## alpha-quartz silica, Sn(Si)–Al(Si), charge +1, spin 1, about C1 symmetry, nucleus: Si with 4 O at 1.59 to 1.68 Å, 4.39 Å from the atom with the most spin
r2SCAN on HSE06 geometries results
remark: HSE06, which gave the structure, may spread the hole too far; the isotropic part lacks core polarization
Si-29 contact hyperfine constant: 13.0 MHz
anisotropic ²⁹Si hyperfine constant b (A∥ = a + 2b): -0.23 MHz

## OH-covered bixbyite In2O3(111), bridging OH site density 3.4 per nm², reaction OH* + AcOH → OAc* + H2O (surface group's replacement), 1.78 nm² cell
rev-vdW-DF2//r2SCAN+rVV10 results
remark: not checked against measurements; no saddle was found; the barrier from the intact adsorbed state is unknown; the product isn't quite the equation's
overall kinetic barrier for reaction and desorption (largest cumulative climb between any state and a later one): 0.60 eV

## CH3CH(CH3)OH* → CH3CH(CH3)O* + H* on Ir(111) with 1.9 hfac ligands per nm² preadsorbed, 1.61 nm² cell, hfac: hexafluoroacetylacetonate
harmonic transition-state theory on optB88-vdW//rev-vdW-DF2 results
remark: the same calculation in rev-vdW-DF2 missed its lab check on clean surfaces' barriers; any barrier to entering the layer is left out; may be too fast, as any rise to the separated fragments isn't counted
log10(reaction probability per collision from the gas) at 300 °C, site blocking by the layer ignored: -1.2

## amorphous Ga-Zn oxide (Ga:Zn = 1:1), Ga atom (bonded to 4 O at 1.80 to 1.91 Å), defect-free, quenched sample 3
r2SCAN meta-GGA results
remark: such values missed their lab check; a learned potential made the glass; the sign means little, as η is near 1
⁷¹Ga QCC (C_Q): 14.6 MHz
EFG tensor asymmetry: 0.94

## reaction Ru(dmbd)(CO)3* → Ru(CO)3* + dmbd* on Al-terminated RuAl(100) precovered with 1.9 CH3CH(CH2)CH3 per nm², 1.61 nm² cell, dmbd: 2,3-dimethylbutadiene
rev-vdW-DF2 results
remark: this method missed its lab check on clean surfaces' barriers; DFT didn't follow the whole path; the clean surface's value is doubtful
ΔE_TS relative to the clean surface (gas-phase reference for both): -0.16 eV

## monoclinic gallium oxide, v(Ga)–Hf(Ga), charge -2, on the Ga site with 4 O at 1.84 to 1.87 Å
r2SCAN meta-GGA results
remark: such values missed their lab check, which had only other elements
initial-state Ga 2p core-level binding-energy shift relative to the perfect crystal, averaged over 4 atoms 2.9 Å from the defect center: -0.54 eV
initial-state Ga 2p core-level binding-energy shift relative to the perfect crystal, averaged over 3 atoms 3.4 Å from the defect center: -0.56 eV

## bixbyite yttrium oxide, Ge(Y)–Ca(Y), in its lowest form at each charge
HSE06 hybrid DFT results
remark: the supercell may bias an open shell's anisotropy; not checked against measurements
(dE_f/dε_∥)_min over orientations, (001) biaxial strain, tension positive, q = +1, E_F = E_VBM: 22 meV/%
maximum dE_f/dε over defect orientations for biaxial tensile strain in the (001) plane, q = +1, E_F at the VBM: 82 meV/%
dE_f/dε for uniaxial stress ∥ [110] (ε > 0 in tension, q = +1, E_F = E_VBM, min. over orientations): -8 meV/%
upper limit over orientations of the formation energy vs. tensile strain slope, uniaxial stress along [110], charge +1, Fermi energy at the valence band edge: 44 meV/%

## Te on S's site beside a vacancy of S in the same plane in free-standing monolayer 2H-WS2
r2SCAN+rVV10+SOC results
remark: such values missed their lab check
ε(0/−1) − E_v: 1.55 eV
E_c − ε(0/−1): 0.17 eV
defect level ε(0/-1) with respect to the vacuum level: -4.18 eV

## tetragonal (P42/nmc) Hf0.5Zr0.5O2 doped with 12.5 at.% Ce (cation basis), clamped to the polar phase's (001) plane at 0% biaxial strain, in its own lowest orientation, one quasi-random Hf14Zr14Ce4O64 cell
r2SCAN+rVV10 results
mean bond distance of O to its bonded neighbours: 2.160 Å

## zircon (ZrSiO4), point defect Ni(i)
HSE06 hybrid DFT results
d_min(Ni–O), q = +3: 1.81 Å
d_min(Ni–O), q = +2: 1.93 Å
d_min(Ni–O), q = +1: 1.91 Å
d_min(Ni–O), q = 0: 1.86 Å
d_min(Ni–O), q = -2: 1.95 Å

## Ge substituting for Si near the a-SiO2/a-InGaZnO4 interface, 2.4 Å into the amorphous SiO2 from interface 2, at a site bonded to 4 O
HSE06 hybrid DFT results
remark: one site in one model
net magnetic moment (spin only) in charge state 0: 0.00 μB
minimum bond length at the Ge atom (Ge–O bond), charge state 0: 1.710 Å
IAO-based partial atomic charge on Ge at total charge 0: 1.70 e

## Al(CH3)2Cl* → Al(CH3)2* + Cl* on Al/Ni-terminated NiAl(110) with 7.5 Cl/nm² preadsorbed, 0.94 nm² cell
r2SCAN+rVV10//rev-vdW-DF2 results
remark: the same calculation in rev-vdW-DF2 missed its lab check on clean surfaces' barriers; no saddle was found on the path
E_a,app along the proposed path (gas-phase reactant as reference): 0.55 eV
highest energy along the proposed pathway minus the clean-surface value, both relative to the gas phase: 1.70 eV

## molybdenum (Mo) (space group Im-3m), random substitution of molybdenum by germanium, 3.0 per 100 lattice sites, atoms at rest, averaged over directions
LDA + Kubo-Greenwood on PBEsol geometries results
ρ_res: 20.8 micro-ohm cm
ratio of residual resistivity ρ_0 to defect content: 6.9 μΩ cm per % of sites

## hydroxylated wurtzite ZnO(0001), with 5.6 bridging OH per nm², O atom (bonded to 2 H, and to Zn of the surface; donating 2 H bonds to O) of intact adsorbed H2O, coverage 0.92 per nm²
HSE06 ΔSCF on r2SCAN+rVV10 geometries results
remark: the slab has an unscreened polarization field; the slab's own field lowers the top's lines by roughly 0.2 eV against the substrate's; a bond of the surface opens
BE(O 1s) relative to E_vac of the surface prior to adsorption (single-line experimental calibration): 535.38 eV
O 1s BE shift from the substrate signal: 2.26 eV

## a Ge dangling bond (backed by three O) near the interface of GeO2 on Ge(001), 3.7 Å into the amorphous GeO2 from interface 2, total charge 0, reaction: Ge• + H2O → Ge-OH + H
r2SCAN+rVV10 results
remark: one path at one site in one model; the released atom ends up bonded, not free; the reactants have a lower arrangement; not checked against measurements
E_IS relative to neutral DB + H2O(g): -0.57 eV

## fluorine-passivated Si(100)-2×1 surface with a single F on every dimer atom, C atom (in CF2; bonded to 2 F, and to 2 Si of the surface) of reacted CF2 (inserted into a surface Si-Si bond), coverage 0.85 per nm²
HSE06 ΔSCF on r2SCAN+rVV10 geometries results
remark: not checked against measurements; other products may be lower
E_B(C 1s) − E_B(C 1s of C bonded to 2 F in gas-phase CF2): -4.73 eV

## the reaction SiC(CH3)(CHC(CH3)(O))(O)* → acac* + Si* on Rh(100), acac: acetylacetonate
harmonic transition-state theory on RPBE//rev-vdW-DF2 results
base-10 logarithm of the forward reaction rate constant in s⁻¹ at 200 °C: 12.9
base-10 logarithm of the forward reaction rate constant in s⁻¹ at 300 °C: 12.9
base-10 logarithm of the forward reaction rate constant in s⁻¹ at 400 °C: 12.9
log₁₀(k_−1/s⁻¹), reverse step, per site with θ = 1 for each reacting adsorbate, T = 300 °C: -0.1

## polar orthorhombic hafnium oxide (space group Pca2_1), O(i)–Si(Hf), charge +2, at a 3-fold site of O, C1 symmetry, local vibrational mode: the 3rd highest of 4
PBEsol at r2SCAN's lattice results
remark: its lab check passed, but had no case like this
wave number within the harmonic approximation: 842 1/cm

## aluminum nitride (AlN), H(i)–Y(Al), charge 0, spin 1/2, about Cs symmetry, nucleus: Y with 1 H at 2.15 Å and 5 N at 2.16 to 2.90 Å, part of the defect, 2.15 Å from the atom with the most spin
HSE06 hybrid DFT results
remark: this charge is never the stable one; the isotropic part lacks core polarization
smallest-magnitude principal component of A(⁸⁹Y): -7.23 MHz
⁸⁹Y hyperfine A-tensor eigenvalue of second-largest magnitude: 11.6 MHz
⁸⁹Y hyperfine A-tensor eigenvalue of largest magnitude: 11.7 MHz

## the gas-phase ligand exchange SiH(N(CH3)2)3 + AlCl3 → SiHCl(N(CH3)2)2 + Al(N(CH3)2)Cl2
ωB97M-V//ωB97X-D3(BJ) results
remark: not checked against measurements
molar reaction enthalpy Δ_rH at T = 298 K: 9.9 kJ mol⁻¹
ΔG_rxn (100 °C, 1 bar): 3.0 kJ mol⁻¹
ΔG_rxn (200 °C, 1 bar): 1.1 kJ mol⁻¹
ΔG_rxn (300 °C, 1 bar): -0.7 kJ mol⁻¹
ΔG_rxn (400 °C, 1 bar): -2.5 kJ mol⁻¹

## tetragonal rutile tin dioxide, N(O)–N(O), charge +2, spin 1, about C1 symmetry, nucleus: Sn with 6 O at 2.04 to 2.07 Å, 4.58 Å from the atom with the most spin
HSE06 hybrid DFT results
site spin magnetisation (Voronoi-cell integration): 0.000 electrons
s-projected spin magnetization within the atom's PAW sphere: -0.001 electrons
p-projected spin magnetization within the atom's PAW sphere: -0.001 electrons

## (100) surface of MgO, initially bare, where 8.5 O per nm² are each replaced by 2 F, recoil ejection of MgF4 from the surface, kick along the outward normal to the group MgF4 as a whole with ligands that it shared with its neighbours, which has 1 Mg-O and 6 F-Mg bonds to the surface and whose Mg is outermost, 1.41 nm² cell at 0 K
HSE06 on r2SCAN geometries results
remark: not checked against measurements; may be of another electronic state than r2SCAN's
energy to remove a neutral MgF4 fragment to infinity without any relaxation: 18.61 eV

## bare TiSi2 (001) substrate (C54 phase), surface Ti atom (bonded to 8 Si, and to Cl and Al of the adsorbate; 0.1 Å above the adsorbate-free surface's top heavy atom) beside reacted AlMeCl2 (inserted into a surface bond), coverage 0.64 per nm²
r2SCAN ΔSCF on r2SCAN+rVV10 geometries results
remark: its lab check passed, but had no case like this; the thin slab distorts; the surface is metastable, as it has a lower form; its calibration, in a metal, may not carry over; other products may be lower
Ti 2p3/2 BE (vs. E_F, one-point calibration to experiment): 454.16 eV

## amorphous In-Ga oxide (In:Ga = 2:1), O atom (of a hydroxyl; neighbours Ga at 1.90 Å (which has 5 O), In at 2.19 Å (5 O); H at 0.981 Å; 0.98 Å from the defect) at interstitial H (charge -1; as a hydroxyl; nearest metals Ga at 2.3 Å, Ga at 2.4 Å, In at 2.6 Å, In at 2.8 Å and Ga at 3.0 Å)
LAK ΔSCF on r2SCAN geometries results
remark: a learned potential made the glass; it may ionize in a larger cell; metals trap two of the electrons, and in HSE06 such forms are almost never as stable as charge +1; includes a lasting rearrangement of the glass; without the cell's charged background, about 0.2 eV higher per unit of positive charge
O 1s chemical shift in binding energy, referenced to the average of all O sites in the defect-free film: 0.39 eV